Calculations on a film of BAs(110) [F-43m] on KO(110) [Cmce] with r2SCAN+rVV10 yield an ideal work of separation of 0.46 J m-2, a minimum distance across the interface d<sub>min</sub> of 3.03 Å and an interface dipole potential of 2.03 eV.
With r2SCAN+rVV10 with HSE06 band edges, we obtain for the TeO<sub>3</sub>(10-11) [R-3c]/PbS(100) [Fm-3m] heterojunction a valence band discontinuity ΔE<sub>v</sub> (positive if higher in TeO<sub>3</sub>) of -3.16 eV.
With r2SCAN+rVV10 with HSE06 band edges, we obtain for P4/mmm NbRu(101) on Fd-3m Si(110) (remark: this method failed a lab check: a barrier's change between two metals on one substrate) an n-type Schottky barrier of 0.46 eV and a p-type Schottky barrier of 0.65 eV.
Calculations on a film of PtSe<sub>2</sub>(0001) [P-3m1] on Mn<sub>3</sub>Ga(001) [I4/mmm] with r2SCAN+rVV10 yield an ideal work of separation of 1.57 J m-2, a minimum distance across the interface d<sub>min</sub> of 2.42 Å and a ΔΦ (PtSe<sub>2</sub> relative to Mn<sub>3</sub>Ga) of 0.67 eV.